First-principles data

We ran DFT (PBEsol) on Sr-site Zr ($\mathrm{Zr_{Sr}}$) in GaMgNiSr [R3m] (1 out of 8) and found that its average DOS within approximately ±0.4 eV of the Fermi level is 0.688 states/eV per atom.

When Ta-site Nb ($\mathrm{Nb_{Ta}}$) (site 2 of 2) in 6R-S$_{2}$Ta (25% Nb doping) is calculated with optB88-vdW, the average DOS within approximately ±0.4 eV of the Fermi level is 0.544 states/eV per atom.

When a neutral missing Se atom ($\mathrm{v_{Se}}$) in Ge$_{3}$Se$_{2}$TeY$_{6}$ [C2/m] (36-atom supercell) is calculated with DFT-LDA, the average DOS within approximately ±0.4 eV of the Fermi level is 0.310 states/eV per atom.

When Ni-site Pt ($\mathrm{Pt_{Ni}}$) in NbNi$_{2}$Zn$_{3}$ [P4/mmm] (1 out of 8) is calculated with r2SCAN meta-GGA, the average DOS within approximately ±0.4 eV of the Fermi level is 0.498 states/eV per atom.

When O-site S ($\mathrm{S_{O}}$) in AlLa$_{3}$O [Pm$\bar{3}$m] (1 out of 8) is calculated with HSE06 hybrid DFT, the average DOS within approximately ±0.4 eV of the Fermi level is 0.516 states/eV per atom.

When Ge$_{5}$Sn [P2$_{1}$/m] is calculated with MS0, the average DOS within approximately ±0.4 eV of the Fermi level is 0.044 states/eV per atom.

When K2N2F [P-1] is calculated with HISS, the average DOS within approximately ±0.4 eV of the Fermi level is 0.315 states/eV per atom.

When As$_{4}$NbSe$_{4}$Ta$_{3}$ [C2] is calculated with r²SCAN+SOC, the average DOS within approximately ±0.4 eV of the Fermi level is 0.486 states/eV per atom.

We ran HSE06+D3(BJ) on NbSeSi [P4/nmm] and found that its average DOS within approximately ±0.4 eV of the Fermi level is 0.341 states/eV per atom.

When neutral Al on the Zn site ($\mathrm{Al_{Zn}}$) in AlCa$_{5}$Zn$_{2}$ [Fmmm] (32-atom supercell) is calculated with r2SCAN meta-GGA, the average DOS within approximately ±0.4 eV of the Fermi level is 0.774 states/eV per atom.

When Co$_{4}$MoTa [C2/m] is calculated with r²SCAN+rVV10, the average DOS within approximately ±0.4 eV of the Fermi level is 1.094 states/eV per atom, the electron spin polarization in an energy window around E$_{F}$ is -13.16 % and the maximum local spin moment is 1.848 μ_B.

When La$_{2}$NiPtZn$_{4}$ [Amm2] is calculated with r²SCAN+rVV10, the average DOS within approximately ±0.4 eV of the Fermi level is 0.434 states/eV per atom.

When CuIr$_{4}$ [I4/m] is calculated with rMS-RPBEl, the average DOS within approximately ±0.4 eV of the Fermi level is 0.919 states/eV per atom.

When Ti2Pt9Ge [P4/mmm] is calculated with r²SCAN+rVV10, the average DOS within approximately ±0.4 eV of the Fermi level is 0.497 states/eV per atom.

We ran HSE06 hybrid DFT on neutral Ru on the Ga site ($\mathrm{Ru_{Ga}}$) in Co$_{2}$Ga$_{3}$RuSc$_{3}$ [P31m] (27-atom supercell) (remark: doubtful: the run may have ended in a false, metastable or unconverged electronic or spin state) and found that its average DOS within approximately ±0.4 eV of the Fermi level is 0.461 states/eV per atom, its electron spin polarization in an energy window around E$_{F}$ is -8.10 %, its net magnetic moment of the simulation cell (spin only) is 6.976 μ_B and its maximum local spin moment is 1.773 μ_B.

When a neutral Mg-on-Sr antisite (8-fold site) in Sr4Mg3Al [P4/mmm] (32-atom cell) is calculated with DFT-LDA, the average DOS within approximately ±0.4 eV of the Fermi level is 0.820 states/eV per atom.

When CaPt3PdB [P6/mmm, No. 191] is calculated with r²SCAN+SOC, the average DOS within approximately ±0.4 eV of the Fermi level is 0.410 states/eV per atom.

We ran TPSS on neutral vanadium on the Nb site in Ga$_{2}$NbV$_{2}$ [P4/mbm] (30-atom supercell) and found that its average DOS within approximately ±0.4 eV of the Fermi level is 0.627 states/eV per atom.

We ran optB88-vdW on a neutral missing Nb atom ($\mathrm{v_{Nb}}$) in MoNbS$_{2}$Se$_{2}$ [P$\bar{1}$] (24-atom supercell) (remark: doubtful: the average over energy may be far from the value at the Fermi level itself, and can even change the other way) and found that its average DOS within approximately ±0.4 eV of the Fermi level is 0.434 states/eV per atom.

We ran r2SCAN meta-GGA on Cu-site Li ($\mathrm{Li_{Cu}}$) in Al$_{9}$Cu$_{2}$Pt$_{4}$ [P$\bar{1}$] (1 out of 4) and found that its average DOS within approximately ±0.4 eV of the Fermi level is 0.212 states/eV per atom.

When neutral Co on the Ru site ($\mathrm{Co_{Ru}}$) (site 2 of 3) in Ca$_{2}$CoGe$_{4}$Ru$_{3}$ [P$\bar{4}$m2] (30-atom supercell) is calculated with r2SCAN meta-GGA, the average DOS within approximately ±0.4 eV of the Fermi level is 0.522 states/eV per atom.

When CuPt$_{2}$ [P3m1] is calculated with r²SCAN+SOC, the average DOS within approximately ±0.4 eV of the Fermi level is 0.757 states/eV per atom.

When a neutral missing La atom ($\mathrm{v_{La}}$) in GaGeLaRh$_{2}$ [I4mm] (25-atom supercell) is calculated with mBEEF, the average DOS within approximately ±0.4 eV of the Fermi level is 0.443 states/eV per atom.

When Ni-site Au ($\mathrm{Au_{Ni}}$) in MgNiSi [P4/nmm] (1 out of 8) is calculated with MS-PBEl, the average DOS within approximately ±0.4 eV of the Fermi level is 0.483 states/eV per atom.

We ran DFT (PBEsol) on Cu substituting for Au in AuAg2 [Fddd] (1 in 8) and found that its average DOS within approximately ±0.4 eV of the Fermi level is 0.290 states/eV per atom.

We ran BEEF-vdW on neutral interstitial H ($\mathrm{H_{i}}$) in VW$_{7}$ [P4/mmm] (32-atom supercell) and found that its average DOS within approximately ±0.4 eV of the Fermi level is 0.421 states/eV per atom.

We ran DFT (PBEsol) on CuPtTe$_{4}$ [P2/m] and found that its average DOS within approximately ±0.4 eV of the Fermi level is 0.522 states/eV per atom.

We ran HSE06 hybrid DFT on Sn-site In ($\mathrm{In_{Sn}}$) (site 1 of 4) in GeSi$_{3}$Sn$_{4}$ [R3m] (1 out of 16) and found that its average DOS within approximately ±0.4 eV of the Fermi level is 0.118 states/eV per atom.

We ran r2SCAN meta-GGA on a neutral As vacancy in CuCoAs [P4/nmm] (24-atom cell) and found that its average DOS within approximately ±0.4 eV of the Fermi level is 0.485 states/eV per atom, its net magnetic moment of the simulation cell (spin only) is 0.004 μ_B and its maximum local spin moment is 0.003 μ_B.

When Ba4YO5 [I4] is calculated with SOGGA, the average DOS within approximately ±0.4 eV of the Fermi level is 0.231 states/eV per atom.

When In$_{8}$RhSc$_{2}$ [P4/mmm] is calculated with HSEsol, the average DOS within approximately ±0.4 eV of the Fermi level is 0.323 states/eV per atom.

When CN$_{2}$Ti$_{3}$ [P2$_{1}$/m] is calculated with DFT (PBEsol), the average DOS within approximately ±0.4 eV of the Fermi level is 0.348 states/eV per atom.